When Sc2Fe12GaGe11 in P-6m2 is calculated with GGA-PBE, the maximum atom-resolved spin moment is 1.840 Bohr magnetons.
When lead zirconate titanate 50/50 in Pmm2 is calculated with r2SCAN0, the computed minimum direct band gap is 4.753 eV.
When Ta₂NbWO₈ in Imm2 (+1.6% biaxial strain parallel to (001)) is calculated with PET-MAD-S 1.6 (machine-learned potential), the cell volume per atom is 11.8 Å³/atom.
We ran GGA-PBE on In₂WO₆ in P4₂/mnm (+2% biaxial (001) strain at constant perpendicular cell length) and found that its average nearest-neighbor distance is 2.006 Å, its shortest W–neighbor distance in the first coordination shell is 1.937 Å and its d_max from W to its first coordination shell is 1.980 Å.
When ilmenite-type ZnSnO3 in R-3 (+0.5% biaxial strain in the (10-10) plane) is calculated with GGA-PBEsol, the c is 14.11 Å, the volumetric mass density is 6.694 g/cm3, the average nearest-neighbor distance is 2.035 Å, the shortest O–neighbor distance in the first coordination shell is 2.027 Å, the d_max from O to its first coordination shell is 2.306 Å and the strain perpendicular to the (101̄0) plane is -0.451 %. In experiments on unstrained ZnSnO3 (ilmenite, R-3), a = 5.284, c = 14.091 Å (powder X-ray diffraction).
When GaBAsSb in P3m1 is calculated with LDA, the lowest optical phonon frequency at Γ (imaginary shown as negative) is 33.24 cm^-1.
We ran optB88-vdW on a sheet of molybdenum dioxydibromide (isotropic in-plane strain of -0.5%) and found that its energy relative to the unstrained structure is 0.436 meV atom⁻¹ and its mean in-plane 2D stress (positive = tensile) is -0.484 N/m.
When BaCaNb₂O₆ in Amm2 is calculated with GGA-PBEsol, the computed band gap is 0.00 eV.
We ran PET-MAD-S 1.6 (machine-learned potential) on Pb₂SeTe in R3̄m (+2% biaxial strain parallel to (0001)) and found that its cell volume per atom is 32.9 Å³/atom.
We ran SevenNet-l3i5 (machine-learned potential) on Sc₄GeAlC₂ in P6̄m2 and found that its bulk elastic modulus is 98 GPa.
We ran GW (G0W0@PBE) on Ga₂PAs in P3m1 and found that its computed minimum direct band gap is 1.458 eV. In the lab, GaP0.5As0.5 (alloy, F-43m) shows a smallest direct gap of 2.04 eV (polycrystal, 1e+17 carriers per cm³, 300 K, electroreflectance).
We ran GGA-PBE on Ge5C in I-4m2 and found that its DOS within ~0.2 eV of E_F is 0.100 states/eV per atom.
We ran EAM (force field) on CuAl5 in Pmmn (remark: without LO-TO splitting) and found that its ω_max(Γ) is 406 cm^-1.
We ran LDA on titanium monosulphide in P6₃/mmc (+2.25% biaxial (0001) strain at constant perpendicular cell length) (remark: without LO-TO splitting) and found that its ω_max(Γ) is 351 cm^-1.
When SrPbSn₂O₆ in P4/mmm is calculated with MACE-MPA-0 (machine-learned potential), the stiffness matrix element C44 is 76.47 GPa, the Hill-averaged Poisson ratio is 0.256, the v_L (polycrystal) is 5.766 km/s, the speed of sound (shear waves, polycrystal) is 3.300 km/s and the θ_D from elastic constants is 454.1 K.
When B₂NAs in P6̄m2 is calculated with r2SCAN+rVV10, the cell volume per atom is 13.5 Å³/atom.
We ran GGA-PBEsol on MgCO3 in R-3c (on the lattice of MgSiO3) and found that its Voigt–Reuss–Hill shear modulus is 83.31 GPa, its Young's modulus (Voigt–Reuss–Hill average) is 213.4 GPa, its Hill-averaged Poisson ratio is 0.281, its v_L (polycrystal) is 9.066 km/s and its speed of sound (shear waves, polycrystal) is 5.005 km/s. Experimentally, unstrained MgCO3 (calcite type, R-3c) has a shear modulus of 67.93 GPa (298 K, Hill average of single-crystal stiffnesses, ultrasonic pulse) and a transverse speed of sound of 4.751 km/s (298 K, Hill average of single-crystal stiffnesses, ultrasonic pulse). Experimentally, unstrained MgCO3 (magnesite, R-3c) has a Young's modulus of 169.7 GPa, a Poisson's ratio of 0.247 and a longitudinal speed of sound of 8.2 km/s.
When Zn₂InGaAl₂O₈ in Pm is calculated with GGA-PBE, the computed band gap is 1.82 eV.
When Ti4S7Te in Pm (-2% biaxial strain in the (001) plane) is calculated with PBE+D3(BJ), the DOS within ~0.4 eV of E_F is 0.430 states/eV per atom, the energy relative to the unstrained structure is 8.645 meV atom⁻¹ and the mean in-plane stress σ_∥ (positive = tensile) is -3.469 GPa.
When LiLaBi2 in P4/nmm (-1.5% uniaxial strain along [110]) is calculated with GGA-PBE, the cell volume per atom is 28.7 Å³/atom.
We ran PW91 on a sheet of AgP₂BiSe₆ (isotropic in-plane strain of -1.5%) (remark: doubtful) and found that its electron affinity χ is 4.24 eV.
We ran r²SCAN on Ta₃VO₁₀ in Amm2 (+0.8% biaxial strain parallel to (001)) and found that its computed minimum direct band gap is 2.357 eV.
When a sheet of Ga₂SeS is calculated with LDA (remark: doubtful), the electron affinity χ is 4.01 eV.
We ran GGA-PBEsol on Li₂TaNbO₆ in R3̄ (+3% uniaxial deformation along [112̄0], cell otherwise fixed) and found that its energy relative to the unstrained structure is 7.273 meV atom⁻¹ and its uniaxial stress (tension positive) is 7.721 GPa.